Computed values

| Formula | Space group | Theory | Result |
|---|---|---|---|
| Sr$_3$Ce$_2$ThP$_6$ | C2/m | r2SCAN+rVV10 | atomic volume 27 Å³/atom |
| C5H2Br2S3 | P21/c | r2SCAN+rVV10 | formation energy per atom 0.2 eV/atom |